Simulation summary

r²SCAN predicts that ZrFeSn (P-62m) has a magnetic moment per atom of 0.0 Bohr magnetons per atom.
r²SCAN gives Co2Si3P (P-4m2) an average atomic basin volume of cobalt from Bader analysis of 12.2 Å3, an average atomic basin volume of silicon from Bader analysis of 11.7 Å3 and an average atomic basin volume of phosphorus from Bader analysis of 14.8 Å3.
r2SCAN+rVV10 predicts that Tl2AgBrCl2 (Cmcm) has a nearest-neighbour Ag–Cl distance of 2.61 angstrom, a nearest-neighbour Ag–Br distance of 2.64 angstrom and a nearest-neighbour Tl–Cl distance of 2.88 angstrom.
r²SCAN gives La4Ni2Al5 (P2/m) a ρλ figure of merit along the worst transport axis of 27.9 ×10⁻¹⁶ Ω m².
r²SCAN predicts that V3ZnN (Cmcm) has a Vzz(Zn) of 6.46 ×10²¹ V/m², a quadrupole asymmetry parameter for zinc of 0.69, an abs(CQ) for Zn of 19.0 MHz, a Zn NQR frequency ν_NQR (highest line) of 5.30 MHz, a Vzz(N) of 0.60 ×10²¹ V/m² and a quadrupole asymmetry parameter for nitrogen of 0.33.
HSE06 predicts that HoPS (Pnma) (remark: 4f levels left out) has a calculated smallest direct gap of 0.79 eV.
r2SCAN+rVV10 predicts that Rb2Hg2SnBr8 (C2/m) has a Vzz(Rb) of 1.44 ×10²¹ V/m², a quadrupole asymmetry parameter for rubidium of 0.99, an abs(CQ) for Rb of 4.66 MHz, a Rb NQR frequency ν_NQR (highest line) of 2.68 MHz, a Vzz(Sn) of 16.5 ×10²¹ V/m² and a quadrupole asymmetry parameter for tin of 0.05.
r2SCAN+rVV10 gives C8H6Br2O4 (P21/c) a Pugh's ductility index (B/G) of 2.12, a longitudinal elastic wave velocity (vl) of 3.17 km s⁻¹, a S-wave velocity VS of 1.71 km s⁻¹, an average speed of sound of 1.90 km s⁻¹, a Debye characteristic temperature of 253 K and a minimum lattice contribution to the thermal conductivity of 0.73 W/mK.
r2SCAN+rVV10 predicts that La4IrAsSe2 (P2/m) has an intensity reflection coefficient at 450 nm of 37 %, an intensity reflection coefficient at 550 nm of 34 %, an intensity reflection coefficient at 633 nm of 30 % and an intensity reflection coefficient at 650 nm of 29 %.
r²SCAN gives Pd2Si (P4/nmm) a stiffness coefficient c11 of 217 GPa, a stiffness coefficient c12 of 154 GPa, a stiffness coefficient c13 of 132 GPa, a stiffness coefficient c33 of 343 GPa, a stiffness coefficient c44 of 50.3 GPa and a stiffness coefficient c66 of 100 GPa.
r²SCAN gives LaGaGe (P3m1) an intensity reflection coefficient at 450 nm of 47 %, an intensity reflection coefficient at 550 nm of 47 %, an intensity reflection coefficient at 633 nm of 47 % and an intensity reflection coefficient at 650 nm of 47 %.
r²SCAN gives Zr4Zn (I4/m) a bulk modulus of 92 GPa.